DFT results

| formula | symmetry | case | functional | result | experimental value |
|---|---|---|---|---|---|
| Hf3Zr2Si4 | P41212, #92 | (001)-oriented surface | DFT (r2SCAN) | surface energy 2.15 J/m² | - |
| MgNb2O6 | Pbcn | - | G0W0@r²SCAN (with r²SCAN's spin-orbit coupling added) | calculated least direct gap by G0W0 with spin-orbit coupling 5.56 eV; calculated excess of the least direct gap over the band gap by G0W0 with spin-orbit coupling 0.00 eV | - |
| Cu3Cr4Se8 | Imm2, #44 | - | DFT (r2SCAN) | volume 19.5 Å³ per atom | - |
| La2AgZn3 | Fmmm, #69 | - | DFT (r2SCAN) | energy of formation -0.36 eV per atom | - |
| Hg4In5Te | R-3m, #166 | (0001)-oriented surface | r²SCAN+rVV10 | surface energy 0.59 J/m² | - |
| Sc2Ti2O7 | C2/m, #12 | - | DFT (r2SCAN) | electronic permittivity 4.28; lowest optical vibration at Γ 102 cm⁻¹; highest vibration at Γ, with the longitudinal shift 1001 cm⁻¹; mean frequency of the polar vibrations 295 cm⁻¹ | - |
| bunsenite (nickel(II) oxide) | - | gap: own, wavelength: 193, period: 100, width: 30, height: 150 | r²SCAN+rVV10, with independent particles | film's refractive index n at 193 nm 1.90; film's extinction coefficient k at 193 nm 0.64 | - |
| BaSr2AlO4F | I4/mcm, #140 | - | DFT (r2SCAN) | volume 14.8 Å³ per atom | - |
| Zr6N5 | C2/m, #12 | - | r²SCAN with the coupling to phonons | Sommerfeld coefficient γ in r2SCAN 15.04 mJ/(mol K²) | - |
| CuAlGeS4 | I-4 | - | r²SCAN+rVV10 | density 3.50 g/cm³; energy above competing phases -5 meV/atom; cohesive energy 4.19 eV/atom | CuAlGeS4 (tetragonal): density 3.4 g/cm³ (calculated from lattice parameters, X-ray) |
| Lu2S3 (lutetium sulfide) | R-3c, #167 | - | DFT (r2SCAN) | mean linear thermal expansion at 300 K in the full quasi-harmonic approximation by r2SCAN 6.8 10⁻⁶/K; share of the positive part of the expansion at 300 K that modes with a negative Grüneisen parameter cancel, by r2SCAN 4 % | - |
| ZrVF6 | Fm-3m, #225 | - | DFT (r2SCAN) | bulk modulus 84 GPa | - |
| Mg2ZrIn4 | I4/mmm, #139 | - | DFT (r2SCAN) | energy of formation -0.18 eV per atom | - |
| Al2Ge4O10(O2) | P-1, #2 | - | r²SCAN+rVV10 | lattice thermal conductivity in its best direction at 300 K by the Boltzmann equation in r2SCAN 22.38 W/(m K) | - |
| HfAs | Fm-3m, #225 | spin-orbit: if heavy | the Boltzmann equation for a metal (on r²SCAN's electron-phonon coupling, with PBEsol's spin-orbit correction) | phonon-limited resistivity at 300 K in r2SCAN, with any correction for spin-orbit coupling 46.77 μΩ cm; phonon-limited resistivity at 300 K along the best direction in r2SCAN, with any correction for spin-orbit coupling 46.77 μΩ cm; ratio of the highest to the lowest resistivity by direction in r2SCAN, with any correction for spin-orbit coupling 1.00; mean free path of electrons at 300 K in r2SCAN, with any correction for spin-orbit coupling 2.2 nm; Drude lifetime of the electrons at 300 K in r2SCAN, with any correction for spin-orbit coupling 2.4 fs; resistivity at 300 K of a square wire 8 nm wide in r2SCAN, with any correction for spin-orbit coupling 54.2 μΩ cm | - |
| Ba2Hf7O16 | R-3 | temperature: 300, mass of: Ba, mass: 87.6 | Boltzmann equation in the hybrid HSE06, with Ba's mass set to 87.6 | share of the lattice thermal conductivity that is tunnelling between modes at 300 K by the Boltzmann equation in HSE06, with one element's mass changed 14.88 %; share of the heat-carrying phonons' scattering that is by four-phonon collisions at 300 K by the Boltzmann equation in HSE06, with one element's mass changed 7.1 %; free path beyond which half of the heat is carried at 300 K by the Boltzmann equation in HSE06, with one element's mass changed 27.1 nm; lattice thermal conductivity along a at 300 K by the Boltzmann equation in HSE06, with one element's mass changed 3.91 W/(m K); lattice thermal conductivity along b at 300 K by the Boltzmann equation in HSE06, with one element's mass changed 3.91 W/(m K); lattice thermal conductivity along c at 300 K by the Boltzmann equation in HSE06, with one element's mass changed 5.53 W/(m K) | - |